[HSE06 hybrid DFT] Bi2S3 in R-3c, (0001)-oriented surface, film thickness 9.3 Å: ionization potential = 5.2 eV
[DFT (PBEsol)] InLiSi2O6 pyroxene, (001)-oriented surface, film thickness 7.6 Å: ionization potential = 6.1 eV
[HISS+SOC] TaZrN3 in Pnma, (001)-oriented surface, film thickness 12.0 Å: ionization potential = 6.0 eV
[DFT-LDA] ZnMg2Te3 in Cc, (010)-oriented surface, film thickness 6.7 Å: ionization potential = 5.9 eV
[DFT (PBEsol)] mixed-valence perovskite AuCsBr3, (100)-oriented surface, film thickness 3.8 Å: ionization potential = 5.7 eV
[MS2] SnBr2 in P-3m1, freestanding sheet, 4 ML: ionization potential = 6.4 eV
[HSE06 hybrid DFT] ZnMg2S2Se in Cmc2_1, (110)-oriented surface, film thickness 12.0 Å: ionization potential = 7.0 eV
[DFT (PBEsol)] Ta2BaO6 in P-31m, (10-11)-oriented surface, film thickness 10.7 Å: ionization potential = 7.0 eV